[DFT-LDA] AlIn₂P₂As in I4/mmm: average DOS within approximately ±0.2 eV of the Fermi level = 0.490 states/eV per atom
[DFT (PBEsol)] Zr₆C₃N₂ in C2/m: atomic volume = 13.5 Å³/atom
[r2SCAN meta-GGA] Fe₇Si in I4/mmm (remark: doubtful): bulk modulus B = 169 GPa
[PET-OMat-S (machine-learned potential)] AlCu₃Ni₃Rh in R3m: elastic stiffness c11 = 292.7 GPa, elastic stiffness c12 = 135.3 GPa, elastic stiffness c13 = 92.30 GPa, elastic stiffness c33 = 330.1 GPa, elastic stiffness c44 = 32.52 GPa
[EAM (force field)] Pd₆CoFe in P4/mmm, -0.75% (001) biaxial strain: strain energy = 0.887 meV/atom, average in-plane stress (σxx + σyy)/2 (tensile > 0) = -1.375 GPa
[optB88-vdW] ordered HfSi₁.₂₅Ge₀.₇₅ in Cm: average DOS within approximately ±0.4 eV of the Fermi level = 0.305 states/eV per atom
[DFT (PBEsol)] Bi₂CaLi₄ in R3̄m: ΔHf = -0.67 eV per atom
[HLE16] Ga₅In₂P₇ in R3m: me* = 0.14 m_e
[PET-OMAD-S (machine-learned potential)] BiCo₂MgO₆ in R3, -3% (0001) biaxial strain, out-of-plane dimension fixed: strain energy = 29.56 meV/atom, average in-plane stress (σxx + σyy)/2 (tensile > 0) = -16.92 GPa
[HSE06 hybrid DFT] BiP (bismuth phosphide) in P2₁/m, at a pressure of 0.5 GPa: average DOS within approximately ±0.2 eV of the Fermi level = 0.306 states/eV per atom, mean Fermi velocity ⟨vF⟩ = 10.25 10⁵ m/s
[CHGNet 0.3.0 (machine-learned potential)] NiIrBa₂O₆ in Fm3̄m: VRH shear modulus G = 48.17 GPa, Hill-averaged Young's modulus = 128.4 GPa, elastic stiffness c11 = 183.2 GPa, elastic stiffness c12 = 100.8 GPa, elastic stiffness c44 = 53.47 GPa, Poisson's ratio (Voigt–Reuss–Hill average) = 0.333
[HSE06+BSE] CH₄N₂Se in P4̄2₁m, +3% (001) biaxial strain, out-of-plane dimension fixed: EB of the lowest-lying direct exciton = 2.379 eV, energy of the first bright exciton = 3.329 eV